Calculated properties

With r²SCAN+rVV10, we obtain for CoCp(CO)2 adsorbed on bare In0.5Ga0.5As(110) (coverage 0.69 × 10¹⁴ cm⁻², molecular state) (remark: the alloy is an ordered stand-in) a shortest Co-In bond length between adsorbate and surface of 2.93 Å, a maximum adsorption-induced Co–C bond length change of 0.038 Å and a largest C-C bond length change, adsorbed minus free molecule of 0.022 Å.